Crystal	Symmetry	Theory	Remark	Result
LiYbAs	Pnma	r2SCAN meta-GGA	-	elastic constant (C44) 50.8 GPa; elastic constant (C55) 35.2 GPa; elastic constant (C66) 52.4 GPa
MnNb2S6	C2/m	r2SCAN+rVV10	-	elastic constant (C44) 42.7 GPa; elastic constant (C55) 15.6 GPa; elastic constant (C66) 11.7 GPa; elastic constant (C15) 3.3 GPa; elastic constant (C25) 2.1 GPa; elastic constant (C35) 17.5 GPa
Ag$_2$SeS$_3$	Cc	r2SCAN meta-GGA	-	elastic constant (C46) -5.3 GPa
NiIn$_6$	P4/mmm	r2SCAN meta-GGA	elastically unstable	elastic constant (C11) 88.0 GPa; elastic constant (C12) 41.0 GPa; elastic constant (C13) 36.2 GPa; elastic constant (C33) 71.7 GPa; elastic constant (C44) -9.8 GPa; elastic constant (C66) 23.7 GPa
BaSn$_2$P$_2$	R$\bar{3}$m	r2SCAN+rVV10	-	elastic constant (C11) 103 GPa; elastic constant (C12) 26.1 GPa; elastic constant (C13) 29.8 GPa; elastic constant (C33) 66.3 GPa; elastic constant (C44) 48.7 GPa; elastic constant (C14) -21.6 GPa
La5Y11O24	P1	r2SCAN meta-GGA	-	elastic constant (C11) 207 GPa; elastic constant (C12) 98.3 GPa; elastic constant (C13) 96.8 GPa; elastic constant (C22) 217 GPa; elastic constant (C23) 99.0 GPa; elastic constant (C33) 215 GPa
Ba3Au2Al9	Immm	r2SCAN meta-GGA	-	elastic constant (C44) 30.1 GPa; elastic constant (C55) 43.8 GPa; elastic constant (C66) 35.7 GPa
ScZrFe2Ge2C	Cm	r2SCAN meta-GGA	-	elastic constant (C46) -3.2 GPa
La3PdO6	R-3	r2SCAN meta-GGA	-	elastic constant (C11) 240 GPa; elastic constant (C12) 113 GPa; elastic constant (C13) 90.7 GPa; elastic constant (C33) 169 GPa; elastic constant (C44) 48.1 GPa; elastic constant (C14) 3.8 GPa
SrNb$_4$O$_8$	Cm	r2SCAN meta-GGA	-	elastic constant (C11) 289 GPa; elastic constant (C12) 111 GPa; elastic constant (C13) 115 GPa; elastic constant (C22) 309 GPa; elastic constant (C23) 106 GPa; elastic constant (C33) 276 GPa
MgIr$_2$Sn$_2$	Pmmn	r2SCAN meta-GGA	-	elastic constant (C44) 61.6 GPa; elastic constant (C55) 75.2 GPa; elastic constant (C66) 60.2 GPa
Sc$_4$P$_3$S	Pm$\bar{3}$m	r2SCAN meta-GGA	-	elastic constant (C11) 239 GPa; elastic constant (C12) 38.2 GPa; elastic constant (C44) 61.6 GPa
TiSnS$_4$	P2/m	r2SCAN+rVV10	-	elastic constant (C44) 9.9 GPa; elastic constant (C55) 9.6 GPa; elastic constant (C66) 43.2 GPa; elastic constant (C15) -2.1 GPa; elastic constant (C25) 2.9 GPa; elastic constant (C35) 0.0 GPa
Sr$_3$YCr$_2$O$_8$	P1	r2SCAN+U	-	elastic constant (C45) 1.3 GPa; elastic constant (C46) 0.9 GPa; elastic constant (C56) 0.7 GPa
LaPd$_2$ZnAl	P4/nmm	r2SCAN meta-GGA	-	elastic constant (C11) 128 GPa; elastic constant (C12) 72.9 GPa; elastic constant (C13) 93.1 GPa; elastic constant (C33) 123 GPa; elastic constant (C44) 21.3 GPa; elastic constant (C66) 8.4 GPa
bismuth(III) selenite (Bi$_2$(SeO$_3$)$_3$)	P2$_1$/c	r2SCAN meta-GGA	-	elastic constant (C11) 101 GPa; elastic constant (C12) 12.0 GPa; elastic constant (C13) 9.2 GPa; elastic constant (C22) 47.5 GPa; elastic constant (C23) 14.5 GPa; elastic constant (C33) 52.6 GPa
SrAuAl$_4$	Cmcm	r2SCAN meta-GGA	-	elastic constant (C11) 142 GPa; elastic constant (C12) 34.0 GPa; elastic constant (C13) 56.1 GPa; elastic constant (C22) 161 GPa; elastic constant (C23) 29.5 GPa; elastic constant (C33) 114 GPa
Dy$_3$GaO$_6$	Cmc2$_1$	r2SCAN meta-GGA	-	elastic constant (C44) 62.5 GPa; elastic constant (C55) 54.7 GPa; elastic constant (C66) 53.4 GPa
aluminium monoxycarbide (Al$_2$CO)	Pna2$_1$	r2SCAN meta-GGA	-	elastic constant (C44) 87.4 GPa; elastic constant (C55) 93.7 GPa; elastic constant (C66) 77.9 GPa
Ta$_3$Fe$_8$In	P3m1	r2SCAN meta-GGA	-	elastic constant (C11) 312 GPa; elastic constant (C12) 112 GPa; elastic constant (C13) 99.7 GPa; elastic constant (C33) 328 GPa; elastic constant (C44) 73.5 GPa; elastic constant (C14) 2.0 GPa
Ti$_4$VB$_6$	Cmmm	r2SCAN meta-GGA	-	elastic constant (C44) 209 GPa; elastic constant (C55) 242 GPa; elastic constant (C66) 219 GPa
Ti$_4$PS$_5$	C2/m	r2SCAN meta-GGA	-	elastic constant (C46) -10.6 GPa
Ba2SrGe2	C2/c	r2SCAN meta-GGA	-	elastic constant (C44) 17.8 GPa; elastic constant (C55) 18.9 GPa; elastic constant (C66) 21.0 GPa; elastic constant (C15) -10.4 GPa; elastic constant (C25) -4.9 GPa; elastic constant (C35) 3.6 GPa
Ca$_4$Ta$_2$O$_9$	P2$_1$/c	r2SCAN meta-GGA	-	elastic constant (C44) 75.7 GPa; elastic constant (C55) 84.2 GPa; elastic constant (C66) 70.1 GPa; elastic constant (C15) 0.2 GPa; elastic constant (C25) 9.1 GPa; elastic constant (C35) 5.6 GPa
YAlO$_2$S	P4mm	r2SCAN meta-GGA	-	elastic constant (C11) 254 GPa; elastic constant (C12) 113 GPa; elastic constant (C13) 64.9 GPa; elastic constant (C33) 189 GPa; elastic constant (C44) 52.0 GPa; elastic constant (C66) 132 GPa
Ba2NbWN5	Cmc21, No. 36	r2SCAN meta-GGA	-	elastic constant (C11) 219 GPa; elastic constant (C12) 67.0 GPa; elastic constant (C13) 42.3 GPa; elastic constant (C22) 109 GPa; elastic constant (C23) 83.0 GPa; elastic constant (C33) 113 GPa
Ba2SiO4	P21/m	r2SCAN meta-GGA	-	elastic constant (C46) -4.0 GPa
SrLaNiO$_4$	Cmcm	r2SCAN+U	-	elastic constant (C11) 239 GPa; elastic constant (C12) 104 GPa; elastic constant (C13) 92.1 GPa; elastic constant (C22) 245 GPa; elastic constant (C23) 108 GPa; elastic constant (C33) 236 GPa
MnFeAs$_4$	P2/m	r2SCAN meta-GGA	-	elastic constant (C46) 7.5 GPa
lutetium tritelluride (LuTe$_3$)	Cmcm	r2SCAN+rVV10	-	elastic constant (C44) 14.3 GPa; elastic constant (C55) 54.7 GPa; elastic constant (C66) 15.8 GPa
Ba$_3$Au$_4$In$_7$	C2/m	r2SCAN meta-GGA	-	elastic constant (C44) 21.5 GPa; elastic constant (C55) 14.6 GPa; elastic constant (C66) 13.7 GPa; elastic constant (C15) 0.6 GPa; elastic constant (C25) -12.4 GPa; elastic constant (C35) 4.7 GPa
SrCu$_2$F$_8$	C2/m	r2SCAN+rVV10	-	elastic constant (C46) 2.7 GPa